First-principles data

HfTiSi2O8 (I-4m2) by LAK => calculated band gap 2.95 eV